Relaxed structures from a DFT study of interstitial H in amorphous In2O3 (in cells of 150 atoms)

They can include metastable forms and reference structures, such as a clean host or a free molecule. Learned potentials proposed many of the starting structures, and made any amorphous part.

A periodic cell (1 H, 60 In and 90 O atoms, charge -1), relaxed in r2SCAN:
151
Lattice="12.5541 0 0 0 12.5541 0 0 0 12.5541" pbc="T T T"
In 1.555 0.282 0.006
O 1.296 10.665 0.032
O 7.905 10.319 0.27
O 2.42 8.092 0.574
In 9.882 9.134 0.606
In 3.328 10.186 0.767
O 2.125 3.73 1.147
O 11.711 7.636 1.122
O 3.247 12.396 1.079
O 11.353 2.244 1.237
O 8.34 2.903 1.196
In 0.585 9.134 1.212
O 5.239 2.442 1.286
O 6.082 7.399 1.325
In 8.102 6.357 1.359
In 5.262 0.236 1.643
In 1.918 6.058 1.558
In 11.344 12.524 1.564
In 6.821 9.33 1.709
O 9.253 12.44 1.688
O 4.036 5.538 1.836
O 11.373 10.263 1.816
O 12.537 5.114 1.927
O 9.875 5.379 1.933
O 5.104 10.509 1.881
O 0.776 0.686 2.053
In 0.581 2.977 2.306
O 8.701 8.288 2.253
In 9.991 3.332 2.431
In 3.719 3.38 2.494
O 1.932 10.178 2.568
In 6.877 2.996 2.668
O 6.993 5.164 2.814
H 2.811 1.824 2.945
In 11.379 6.488 2.975
O 6.847 0.859 3.107
In 5.383 6.648 3.158
In 2.307 12.309 3.236
O 1.591 7.127 3.365
O 4.368 0.021 3.528
O 7.226 10.278 3.564
In 8.464 12.079 3.614
O 10.96 12.288 3.634
O 11.688 2.893 3.858
In 11.351 10.192 3.943
O 2.079 3.951 3.969
O 4.499 8.539 4.034
O 5.176 3.144 4.068
O 8.579 3.307 4.139
O 10.941 8.097 4.185
In 5.103 10.576 4.153
In 2.204 9.046 4.33
In 8.528 8.692 4.444
O 7.038 7.228 4.517
In 8.195 5.448 4.648
O 10.325 5.529 4.752
In 11.845 0.996 4.927
In 5.511 1.078 4.911
O 4.537 5.865 4.935
O 1.382 0.746 4.99
In 2.285 5.847 4.996
O 9.509 10.471 4.951
O 3.057 10.905 4.98
O 0.392 9.896 5.162
O 8.494 0.521 5.444
In 2.182 2.683 5.677
In 11.462 4.038 5.699
O 5.899 11.731 5.677
O 0.356 5.757 5.833
O 2.67 7.781 5.942
In 5.213 4.15 6.021
In 4.943 7.68 5.997
In 11.22 7.08 6.142
In 8.4 2.484 6.166
O 10.59 2.167 6.273
O 9.212 7.668 6.258
O 3.74 1.499 6.358
O 6.282 2.299 6.399
O 7.28 4.781 6.383
O 11.519 12.101 6.518
In 2.592 12.13 6.643
O 2.968 4.508 6.687
O 6.288 9.041 6.713
In 9.418 11.773 6.699
O 0.464 3.066 6.786
In 12.504 10.35 7.17
O 11.2 5.152 7.624
O 12.323 8.196 7.576
In 6.174 11.093 7.602
In 7.981 8.304 7.746
O 1.929 10.335 7.754
O 1.146 0.692 7.934
In 0.806 4.844 7.901
O 4.318 7.022 7.917
In 2.158 8.195 7.894
O 8.347 10.441 7.872
In 11.644 1.296 7.96
In 5.048 1.581 8.149
O 4.124 12.038 8.095
O 8.677 2.994 8.209
O 5.24 3.952 8.261
O 6.744 0.439 8.362
In 7.248 4.56 8.55
O 9.893 0.174 8.613
In 3.658 5.2 8.857
O 1.758 6.403 8.926
O 6.967 6.776 8.857
O 11.546 10.392 9.04
O 5.613 10.049 9.292
O 2.09 3.774 9.419
In 8.259 1.263 9.483
O 11.66 2.639 9.548
In 10.548 4.452 9.479
In 11.443 8.088 9.536
O 9.327 8.395 9.456
In 1.987 1.545 9.596
In 5.171 7.985 9.601
O 3.089 8.818 9.708
In 9.531 10.669 9.696
In 3.425 10.907 9.717
O 4.051 1.565 10.019
O 8.644 5.034 10.047
O 11.457 6.183 10.306
O 6.947 2.76 10.494
O 1.791 12.091 10.458
O 7.996 11.764 10.558
In 8.125 7.016 10.707
O 4.065 6.481 10.758
O 0.38 8.67 10.849
In 0.001 10.791 10.906
In 2.083 7.478 11.04
O 6.528 8.297 11.204
In 6.412 10.469 11.226
O 9.304 1.597 11.357
O 1.168 2.12 11.524
O 10.554 10.168 11.501
In 11.405 2.094 11.614
In 5.292 2.193 11.625
In 2.178 3.969 11.595
O 4.364 10.569 11.586
O 4.26 4.018 11.675
O 10.566 4.077 11.748
In 8.396 3.646 11.792
O 1.229 5.795 12.046
O 11.943 0.065 12.05
O 7.149 5.397 12.246
O 6.221 0.318 12.34
O 9.411 7.183 12.336
In 11.415 5.919 12.41
In 8.306 0.053 12.48
In 5.11 5.814 12.48

A periodic cell (1 H, 60 In and 90 O atoms, charge -1), relaxed in HSE06:
151
Lattice="12.5541 0 0 0 12.5541 0 0 0 12.5541" pbc="T T T"
In 1.542 0.278 0.008
O 1.285 10.659 0.037
O 7.888 10.308 0.273
O 2.4 8.108 0.567
In 9.88 9.123 0.596
In 3.325 10.193 0.768
O 11.715 7.646 1.108
O 3.234 12.384 1.072
O 11.347 2.251 1.245
O 8.331 2.913 1.196
O 2.098 3.759 1.161
In 0.583 9.148 1.233
O 5.214 2.435 1.295
O 6.09 7.409 1.344
In 8.079 6.365 1.358
In 5.237 0.237 1.649
In 1.918 6.069 1.561
In 11.341 12.525 1.569
In 6.818 9.339 1.725
O 9.247 12.435 1.689
O 4.038 5.549 1.824
O 11.368 10.261 1.819
O 12.507 5.149 1.904
O 5.091 10.504 1.893
O 0.777 0.691 2.041
O 9.794 5.375 2.045
O 8.708 8.303 2.236
In 0.566 2.988 2.307
In 9.975 3.32 2.433
In 3.705 3.388 2.49
O 1.928 10.174 2.581
In 6.856 2.984 2.656
O 6.957 5.143 2.796
H 2.779 1.842 2.942
In 11.326 6.488 2.957
O 6.822 0.855 3.113
In 5.391 6.649 3.167
In 2.286 12.308 3.241
O 1.663 7.123 3.373
O 4.344 0.018 3.525
O 7.215 10.28 3.571
In 8.438 12.076 3.606
O 11.001 12.295 3.63
O 11.687 2.907 3.859
In 11.351 10.2 3.937
O 2.084 3.962 3.977
O 5.156 3.139 4.065
O 8.568 3.282 4.126
O 4.517 8.546 4.065
O 10.957 8.092 4.165
In 5.089 10.581 4.156
In 2.201 9.05 4.35
In 8.547 8.693 4.431
O 7.103 7.21 4.471
In 8.204 5.413 4.595
O 10.323 5.532 4.799
In 11.843 1.006 4.936
In 5.477 1.074 4.906
O 4.557 5.883 4.947
O 9.507 10.484 4.913
O 1.373 0.75 4.994
In 2.297 5.851 5.005
O 3.037 10.913 4.986
O 0.37 9.871 5.164
O 8.511 0.51 5.432
In 2.188 2.683 5.662
In 11.471 4.045 5.714
O 5.867 11.731 5.685
O 0.365 5.771 5.841
In 5.225 4.151 6.007
In 4.927 7.691 6.017
O 2.674 7.79 5.965
In 8.385 2.464 6.147
In 11.234 7.096 6.124
O 10.602 2.172 6.277
O 7.287 4.769 6.338
O 9.261 7.754 6.266
O 3.719 1.486 6.372
O 6.263 2.284 6.379
O 11.51 12.098 6.52
O 2.991 4.501 6.672
O 6.291 9.025 6.729
In 9.421 11.766 6.688
In 2.583 12.128 6.661
O 0.485 3.082 6.769
In 12.489 10.352 7.166
O 12.307 8.206 7.578
In 6.169 11.09 7.604
O 11.238 5.128 7.656
In 8.001 8.319 7.74
O 1.902 10.334 7.743
In 0.83 4.846 7.884
O 4.356 6.997 7.925
In 2.129 8.208 7.904
O 8.353 10.453 7.87
O 1.124 0.704 7.963
In 11.626 1.296 7.973
In 5.049 1.577 8.137
O 4.108 12.021 8.11
O 8.615 2.962 8.176
O 5.265 3.966 8.249
O 6.725 0.428 8.378
In 7.275 4.582 8.495
O 9.875 0.182 8.601
In 3.667 5.193 8.835
O 7.02 6.771 8.835
O 1.78 6.399 8.901
O 11.543 10.419 9.042
O 5.626 10.039 9.292
O 2.1 3.782 9.426
In 8.246 1.263 9.482
In 10.584 4.477 9.513
In 11.44 8.114 9.534
O 9.335 8.405 9.458
In 2 1.538 9.606
O 11.617 2.63 9.567
In 5.19 7.969 9.587
O 3.115 8.811 9.686
In 9.536 10.679 9.696
In 3.445 10.896 9.737
O 4.059 1.588 10.001
O 8.655 5.004 10.031
O 11.451 6.219 10.322
O 6.957 2.728 10.535
O 1.812 12.081 10.472
O 8.003 11.749 10.576
In 8.152 6.998 10.694
O 4.079 6.477 10.764
O 0.431 8.685 10.766
In 0.01 10.785 10.904
In 2.11 7.487 11.038
O 6.554 8.272 11.167
In 6.431 10.426 11.219
O 9.301 1.587 11.364
O 1.18 2.118 11.523
O 10.572 10.128 11.488
In 11.389 2.09 11.624
In 5.291 2.186 11.626
In 2.183 3.968 11.599
O 4.386 10.541 11.595
O 4.252 4 11.705
In 8.396 3.643 11.792
O 10.577 4.095 11.771
O 1.255 5.804 12.041
O 11.94 0.067 12.058
O 7.148 5.397 12.244
O 9.407 7.16 12.346
O 6.217 0.334 12.37
In 11.458 5.934 12.399
In 8.287 0.059 12.487
In 5.112 5.792 12.48

A periodic cell (1 H, 60 In and 90 O atoms, charge -1), relaxed in r2SCAN:
151
Lattice="12.5541 0 0 0 12.5541 0 0 0 12.5541" pbc="T T T"
In 1.651 0.244 0.037
O 1.356 10.632 0.028
In 7.935 0.318 0.126
O 7.922 10.185 0.335
H 3.153 2.112 0.46
O 2.479 8.083 0.578
In 9.841 9.143 0.634
In 3.389 10.053 0.868
O 11.328 2.194 1.249
O 5.354 2.604 1.22
O 8.365 2.852 1.214
O 2.269 3.357 1.176
In 0.556 9.127 1.173
O 11.844 7.521 1.276
O 3.214 12.082 1.347
In 8.197 6.327 1.412
O 6.06 7.397 1.39
In 5.159 0.338 1.526
In 11.299 12.511 1.537
In 1.985 6.121 1.555
O 9.184 12.409 1.697
O 4.042 5.5 1.82
In 6.832 9.302 1.81
O 11.331 10.23 1.79
O 0.82 0.704 2.043
O 0.155 5.016 1.956
O 10.031 5.352 1.965
O 5.121 10.5 2.102
In 0.572 2.919 2.317
O 8.703 8.234 2.309
In 10 3.297 2.468
In 3.811 3.325 2.599
O 1.814 10.052 2.622
In 6.904 2.969 2.684
O 7.054 5.169 2.805
O 6.668 0.769 3.145
In 11.608 6.344 3.19
In 5.391 6.585 3.207
O 3.841 1.144 3.274
In 2.247 12.226 3.264
O 1.715 7.089 3.378
In 8.419 12.043 3.617
O 10.994 12.232 3.603
O 7.3 10.191 3.678
O 11.662 2.865 3.882
O 2.127 3.727 3.919
In 11.379 10.137 3.925
O 8.541 3.219 4.142
O 5.287 3.307 4.096
O 4.466 8.459 4.122
O 10.94 8.044 4.226
In 5.231 10.394 4.277
In 2.223 9.014 4.377
In 8.637 8.593 4.478
O 7.005 7.213 4.593
In 8.121 5.393 4.679
In 5.296 1.121 4.811
O 3.177 11.02 4.824
In 11.768 0.962 4.938
O 10.17 5.478 4.857
O 1.308 0.682 5.004
In 2.227 5.766 4.977
O 4.472 5.821 4.966
O 9.573 10.416 5.002
O 0.121 5.754 5.243
O 0.422 9.908 5.169
O 8.509 0.447 5.442
O 5.792 11.808 5.631
In 2.097 2.587 5.7
In 11.393 4.017 5.732
O 2.604 7.712 5.991
In 5.168 4.162 6.09
In 4.902 7.594 6.074
In 8.323 2.394 6.165
In 11.208 7.046 6.206
O 10.532 2.142 6.298
O 6.192 2.254 6.346
O 9.22 7.676 6.346
O 3.675 1.435 6.355
O 7.224 4.751 6.404
O 2.762 4.479 6.649
O 11.511 12.097 6.561
O 6.207 9.061 6.729
In 9.427 11.721 6.73
In 2.571 12.077 6.655
O 0.395 3.042 6.797
In 12.474 10.306 7.172
O 12.329 8.154 7.637
O 1.919 10.289 7.643
In 6.161 11.083 7.583
O 11.418 5.219 7.651
In 7.96 8.335 7.781
O 8.32 10.447 7.933
O 1.155 0.697 7.964
In 11.639 1.288 7.976
In 5.092 1.501 8.033
In 0.956 4.697 8.006
O 4.303 6.941 7.982
In 2.139 8.156 7.951
O 4.152 11.93 8.074
O 8.561 2.926 8.188
O 6.812 0.394 8.306
O 5.215 4.008 8.266
In 7.254 4.563 8.537
O 9.885 0.142 8.674
O 6.981 6.771 8.859
O 1.819 6.348 9.026
O 11.543 10.396 9.058
In 3.756 5.17 9.224
O 5.684 10.041 9.346
In 8.246 1.243 9.525
O 11.553 2.662 9.523
O 2.12 3.708 9.486
In 10.648 4.549 9.541
O 9.287 8.407 9.5
In 2.035 1.491 9.647
In 5.198 7.998 9.569
In 11.404 8.155 9.637
O 3.104 8.876 9.709
O 4.117 1.605 9.802
In 9.516 10.743 9.784
In 3.562 10.923 9.826
O 8.681 5.008 10.021
O 11.462 6.252 10.434
O 6.921 2.747 10.547
O 1.877 12.057 10.481
In 8.17 6.976 10.729
O 7.941 11.812 10.727
O 4.111 6.676 10.852
O 0.428 8.675 10.875
In 0.044 10.792 10.915
In 2.097 7.479 11.055
O 6.53 8.18 11.235
In 6.534 10.302 11.274
O 9.243 1.602 11.407
O 4.174 4.256 11.415
O 0.971 2.102 11.468
In 5.139 2.412 11.498
O 10.604 10.008 11.458
In 11.354 2.043 11.607
In 2.077 3.871 11.673
O 4.517 10.656 11.735
In 8.411 3.642 11.808
O 10.575 4.075 11.781
O 1.304 5.754 12.102
O 11.95 12.553 12.058
O 3.424 1.498 12.296
O 7.189 5.398 12.279
O 9.445 7.167 12.39
In 5.158 5.934 12.515
In 11.388 5.889 12.553

A periodic cell (1 H, 60 In and 90 O atoms, charge -1), relaxed in HSE06:
151
Lattice="12.5541 0 0 0 12.5541 0 0 0 12.5541" pbc="T T T"
In 1.653 0.253 0.034
In 11.356 5.918 0
O 1.334 10.649 0.035
In 7.938 0.293 0.139
H 3.157 2.1 0.441
O 7.86 10.226 0.361
O 2.473 8.116 0.57
In 9.761 9.216 0.605
In 3.372 10.068 0.861
O 5.349 2.612 1.226
O 8.373 2.892 1.226
O 2.281 3.298 1.17
In 0.541 9.145 1.169
O 11.329 2.197 1.257
O 11.999 7.434 1.3
O 3.215 12.085 1.347
In 8.196 6.34 1.412
O 6.052 7.384 1.399
In 5.153 0.359 1.516
In 11.309 12.522 1.544
In 1.958 6.168 1.559
O 9.193 12.414 1.73
O 4.027 5.51 1.822
In 6.791 9.292 1.816
O 11.296 10.187 1.769
O 0.839 0.716 2.028
O 0.193 4.986 2.006
O 10.037 5.366 1.972
O 5.083 10.465 2.11
In 0.583 2.91 2.325
O 8.68 8.258 2.276
In 10.008 3.306 2.466
In 3.809 3.329 2.594
O 1.78 10.055 2.636
In 6.901 2.969 2.678
O 7.059 5.168 2.795
O 6.65 0.772 3.152
In 11.619 6.318 3.195
In 5.399 6.579 3.222
O 3.841 1.135 3.276
In 2.241 12.233 3.259
O 1.789 7.087 3.403
In 8.36 12.026 3.612
O 11.125 12.203 3.588
O 7.263 10.182 3.675
O 11.661 2.855 3.886
O 2.148 3.718 3.928
In 11.38 10.117 3.905
O 8.54 3.212 4.132
O 5.285 3.306 4.093
O 10.922 8.023 4.194
O 4.48 8.456 4.156
In 5.199 10.398 4.268
In 2.209 9.015 4.386
In 8.646 8.594 4.451
O 7.059 7.198 4.558
In 8.134 5.376 4.657
In 5.28 1.119 4.808
O 3.149 11.019 4.822
In 11.773 0.957 4.949
O 10.172 5.461 4.887
O 9.556 10.439 4.932
O 1.31 0.685 5.014
In 2.239 5.763 4.981
O 4.506 5.83 4.995
O 0.121 5.766 5.228
O 0.382 9.837 5.18
O 8.529 0.447 5.421
O 5.767 11.798 5.63
In 2.101 2.59 5.698
In 11.413 4.013 5.737
O 2.607 7.718 6.008
In 5.2 4.16 6.086
In 4.874 7.606 6.1
In 8.318 2.385 6.152
In 11.213 7.049 6.188
O 10.545 2.14 6.303
O 6.178 2.238 6.344
O 9.256 7.737 6.337
O 3.661 1.426 6.359
O 7.255 4.724 6.383
O 2.752 4.49 6.639
O 11.498 12.078 6.562
In 9.425 11.71 6.701
In 2.554 12.081 6.66
O 0.411 3.054 6.791
O 6.21 9.035 6.758
In 12.465 10.294 7.171
O 12.316 8.149 7.637
O 1.903 10.287 7.622
In 6.147 11.064 7.58
O 11.45 5.21 7.668
In 7.98 8.331 7.774
O 8.329 10.443 7.91
O 1.126 0.705 7.986
In 11.616 1.281 7.987
In 5.08 1.464 8.018
In 0.983 4.701 8
O 4.312 6.958 8.01
In 2.139 8.161 7.959
O 4.129 11.918 8.077
O 8.504 2.889 8.174
O 6.784 0.365 8.329
O 5.233 4.064 8.256
In 7.274 4.576 8.51
O 9.863 0.137 8.654
O 7.016 6.773 8.852
O 1.829 6.358 9.026
O 11.553 10.4 9.064
In 3.764 5.184 9.238
O 5.661 10.045 9.345
In 8.231 1.229 9.53
O 11.506 2.648 9.536
O 2.122 3.729 9.497
O 9.311 8.403 9.49
In 2.028 1.498 9.649
In 10.674 4.559 9.56
In 5.216 8.001 9.581
In 11.419 8.157 9.626
O 3.094 8.875 9.71
O 4.102 1.649 9.767
In 9.519 10.746 9.755
In 3.548 10.915 9.83
O 8.694 4.994 10.009
O 11.448 6.267 10.451
O 1.876 12.06 10.484
O 6.923 2.712 10.591
In 8.195 6.973 10.719
O 7.952 11.795 10.728
O 4.137 6.685 10.87
O 0.424 8.683 10.873
In 0.03 10.799 10.926
In 2.105 7.489 11.063
O 6.585 8.215 11.199
In 6.518 10.323 11.261
O 9.239 1.592 11.418
O 4.175 4.257 11.419
O 0.974 2.112 11.456
In 5.124 2.413 11.479
O 10.576 10.052 11.454
In 11.348 2.049 11.62
In 2.083 3.873 11.688
O 4.505 10.642 11.727
In 8.41 3.634 11.811
O 10.574 4.088 11.794
O 11.952 0.012 12.074
O 1.35 5.757 12.11
O 3.44 1.481 12.287
O 7.203 5.418 12.275
O 9.456 7.205 12.4
In 5.156 5.909 12.534

A periodic cell (60 In and 90 O atoms), relaxed in r2SCAN:
150
Lattice="12.5541 0 0 0 12.5541 0 0 0 12.5541" pbc="T T T"
In 2.033 0.279 0.045
O 1.319 10.753 0.08
O 7.903 10.373 0.369
In 9.893 9.019 0.601
O 2.422 8.126 0.662
In 3.446 9.974 0.809
O 11.672 7.57 1.143
In 0.488 9.132 1.065
O 2.224 3.673 1.197
O 11.382 2.246 1.287
O 5.305 2.629 1.25
O 8.352 2.888 1.252
In 8.098 6.299 1.316
O 6.046 7.42 1.352
In 11.586 0.032 1.631
In 1.969 6.03 1.625
O 11.254 10.282 1.649
In 4.858 0.354 1.724
O 3.033 11.78 1.692
In 6.842 9.306 1.766
O 9.436 12.55 1.818
O 1.039 0.943 1.862
O 0.029 5.077 1.941
O 9.894 5.314 1.88
O 4.068 5.547 1.876
O 5.169 10.539 2.017
O 8.671 8.222 2.19
In 0.585 3.021 2.346
In 9.986 3.266 2.472
In 3.772 3.341 2.581
In 6.869 2.991 2.664
O 7.034 5.188 2.812
O 1.153 9.961 2.911
O 6.532 0.713 3.041
In 11.356 6.385 2.973
In 5.446 6.632 3.22
O 3.68 1.185 3.349
In 1.924 12.233 3.389
O 1.665 6.984 3.466
In 8.265 12.028 3.473
O 12.029 12.145 3.6
O 7.235 10.164 3.674
In 11.621 10.092 3.794
O 11.665 2.898 3.925
O 2.109 3.788 3.955
O 10.886 8.085 3.992
O 5.267 3.288 4.095
O 8.551 3.252 4.138
O 4.433 8.464 4.068
In 5.13 10.408 4.208
In 8.733 8.684 4.364
In 2.128 8.939 4.417
In 8.228 5.406 4.618
O 7.179 7.244 4.58
O 9.677 10.612 4.613
In 5.226 1.158 4.832
O 10.341 5.568 4.778
O 3.015 10.957 4.81
In 11.791 1.028 5.015
O 4.579 5.875 4.99
In 2.316 5.752 5.065
O 1.34 0.772 5.155
O 8.541 0.507 5.27
O 0.145 9.333 5.458
O 5.687 11.806 5.581
In 2.132 2.667 5.774
In 11.402 4.096 5.815
O 0.369 5.813 5.927
In 11.499 7.415 6.018
O 2.683 7.736 6.029
In 5.211 4.171 6.09
In 4.879 7.636 6.101
In 8.32 2.41 6.165
O 10.533 2.157 6.329
O 9.487 8.003 6.28
O 3.681 1.453 6.418
O 6.201 2.248 6.356
O 7.336 4.713 6.357
In 9.402 11.69 6.51
O 11.482 12.034 6.512
O 3.005 4.449 6.669
O 6.205 9.066 6.693
In 2.576 12.122 6.675
O 0.428 3.116 6.845
In 12.495 10.351 7.293
In 6.1 11.082 7.548
In 8.004 8.292 7.632
O 1.955 10.321 7.636
O 11.184 5.09 7.737
O 8.297 10.429 7.732
O 12.432 8.15 7.827
O 1.022 0.612 7.983
In 11.536 1.234 8.015
In 0.759 4.901 8.008
O 4.304 6.965 8.034
In 2.143 8.179 7.968
In 5.062 1.56 8.102
O 4.13 11.97 8.112
O 8.561 2.883 8.231
O 6.739 0.378 8.304
O 5.278 4.022 8.303
O 9.792 0.085 8.547
In 7.294 4.582 8.484
O 7.041 6.793 8.768
In 3.69 5.134 9.142
O 1.809 6.401 9.075
O 11.576 10.398 9.168
O 5.644 10.037 9.318
O 9.338 8.417 9.432
In 8.185 1.186 9.54
O 1.952 3.803 9.476
In 9.48 10.65 9.534
In 1.869 1.575 9.576
O 11.653 2.566 9.594
In 10.546 4.392 9.564
In 5.173 8.003 9.623
In 11.437 8.061 9.664
O 3.927 1.771 9.78
O 2.998 8.905 9.774
In 3.503 10.949 9.824
O 8.598 4.93 10.076
O 11.474 6.138 10.377
O 1.832 12.105 10.495
In 8.161 6.952 10.638
O 7.968 11.748 10.608
O 6.852 2.536 10.666
O 4.075 6.681 10.893
In 12.534 10.898 11.005
In 2.039 7.507 11.086
O 6.604 8.224 11.195
O 0.242 8.699 11.156
In 6.537 10.329 11.237
O 9.329 1.515 11.355
O 4.111 4.214 11.416
O 10.3 10.337 11.526
O 1.138 2.039 11.574
In 5.012 2.34 11.555
In 11.422 2.081 11.666
In 2.03 3.944 11.657
O 4.501 10.504 11.683
In 8.322 3.51 11.838
O 10.525 4.026 11.774
O 11.613 0.008 12.067
O 1.242 5.824 12.14
O 7.102 5.34 12.246
O 9.409 7.13 12.284
In 9.211 12.124 12.325
O 4.107 0.693 12.366
In 5.091 5.852 12.533
In 11.375 5.853 12.469
